{"compound": "monoclinic ordered Sn0.5Ge0.25Si0.25", "space_group": "Pm", "system": "Ge_Si^{×} (next to 1 Ge and 3 Sn), 24-atom simulation cell", "method": "r2SCAN", "D(E) averaged from about 0.4 eV below to about 0.4 eV above E_F [states/eV per atom]": 0.064}
{"compound": "CaPd2Sb", "space_group": "Pnma", "system": "(110) surface, 7.8 Å film", "method": "r2SCAN+SOC", "remark": "doubtful: it includes the strain energy of another functional's geometry", "surface energy γ [J/m2]": 0.9}
{"compound": "monoclinic Sn4Zn2Sr3", "space_group": "C2/m", "system": "(110) slab, d_slab = 8.7 Å", "method": "LDA", "remark": "doubtful: it includes the strain energy of another functional's geometry", "surface energy γ [J/m2]": 0.8}
{"compound": "Sr4AuN2I", "space_group": "R-3m", "system": "neutral Sr vacancy (site 2 of 2), 32-atom cell, from the pure elements", "method": "PBEsol", "E_form [eV]": 4.3}
{"compound": "orthorhombic AgAsS", "space_group": "Pnma", "method": "r2SCAN", "remark": "doubtful: the gap is so narrow that the bands may be crossed or inverted", "calculated electronic band gap [eV]": 0.1}
{"compound": "orthorhombic Cd3PbSe2TeS", "space_group": "Fmm2", "method": "WC", "harmonic mean of the directional hole effective masses [m₀]": 1.678}
{"compound": "triclinic Al2Ga5Sb7", "space_group": "P1", "system": "Pb_Ga (site 1 of 3), 1 in every 10 substituted", "method": "TM", "calculated largest gap near E_F [eV]": 0.261, "calculated gap between the highest occupied and lowest unoccupied levels [eV]": 0.000}
{"compound": "Au2Cu3", "space_group": "Immm", "system": "(110) surface, 8.6 Å film", "method": "SG4", "D(E) averaged from about 0.2 eV below to about 0.2 eV above E_F [states/eV per atom]": 0.333}
{"compound": "TiMnSb", "space_group": "P4/nmm", "system": "(001) surface, 18.1 Å film", "method": "r2SCAN", "surface energy γ [J/m2]": 0.6}
{"compound": "monoclinic WLuSr2O6", "space_group": "C2/m", "system": "Sr_i^{×}, 30-atom simulation cell", "method": "r2SCAN", "D(E) averaged from about 0.4 eV below to about 0.4 eV above E_F [states/eV per atom]": 0.382}
{"compound": "tetragonal Ni2TiSi2", "space_group": "I4/mmm", "method": "HSE06", "D(E) averaged from about 0.4 eV below to about 0.4 eV above E_F [states/eV per atom]": 0.484, "G_VRH [GPa]": 62.41, "Young's modulus (Voigt–Reuss–Hill average) [GPa]": 168.1, "C11 [GPa]": 212.7, "C12 [GPa]": 154.7, "C13 [GPa]": 157.7}
{"compound": "hexagonal Mo3K2As3", "space_group": "P-6m2", "system": "H_i^{×}, 32-atom supercell, elemental reference states", "method": "rev-vdW-DF2", "remark": "doubtful: it includes the strain energy of another functional's geometry", "E_form [eV]": -0.5}
{"compound": "Sc3GeTe2", "space_group": "Fddd", "method": "vdW-DF2", "calculated electronic band gap [eV]": 0.0}
{"compound": "Fe7InN2", "space_group": "Fm-3m", "system": "Ga substituting for In, 1 in 4", "method": "PBEsol", "ΔE_sub [eV]": -1.3}
{"compound": "orthorhombic Sn2Pb3SeTe4", "space_group": "Imm2", "system": "(010) slab, d_slab = 12.6 Å", "method": "r2SCAN", "electron affinity χ [eV]": 3.4}
{"compound": "monoclinic Al7Cu5Zr", "space_group": "C2", "system": "Cu_Al^{×} (next to 6 Al and 4 Cu), 26-atom simulation cell", "method": "vdW-DF-cx", "D(E) averaged from about 0.4 eV below to about 0.4 eV above E_F [states/eV per atom]": 0.268}
{"compound": "TaCo", "space_group": "P63/mmc", "system": "(10-10) surface, 4.3 Å film", "method": "mBEEF", "remark": "doubtful: it includes the strain energy of another functional's geometry", "surface energy γ [J/m2]": 2.7}
{"compound": "tetragonal Pd2Pt7NiCo2", "space_group": "I4mm", "method": "PBEsol", "net magnetic moment μ [Bohr magnetons per atom]": 0.5}
{"compound": "orthorhombic AgAu2", "space_group": "Pnma", "system": "V_Au^{×} (site 2 of 2), 24-atom simulation cell", "method": "mBEEF", "D(E) averaged from about 0.4 eV below to about 0.4 eV above E_F [states/eV per atom]": 0.259}
{"compound": "tetragonal PH4I", "space_group": "P4/nmm", "system": "sheet, layer count 3", "method": "LDA", "VBM depth below vacuum [eV]": 6.8}
{"compound": "trigonal Rh2RuZr3", "space_group": "P-3m1", "method": "r2SCAN", "D(E) averaged from about 0.2 eV below to about 0.2 eV above E_F [states/eV per atom]": 0.848}
{"compound": "trigonal NbAlCN", "space_group": "P3m1", "method": "OFR2", "D(E) averaged from about 0.4 eV below to about 0.4 eV above E_F [states/eV per atom]": 0.474}
{"compound": "ZrSnS3Se", "space_group": "Imm2", "method": "r2SCAN0", "calculated largest gap near E_F [eV]": 1.557, "calculated gap between the highest occupied and lowest unoccupied levels [eV]": 1.557}
{"compound": "zinc-blende BeS", "space_group": "F-43m", "system": "Mn_Be, 1 in every 27 substituted", "method": "PBEsol+DMFT", "maximum long-time d-shell magnetic moment in the paramagnetic phase [μ_B]": 4.713, "max. d-shell μ_inst [μ_B]": 4.744}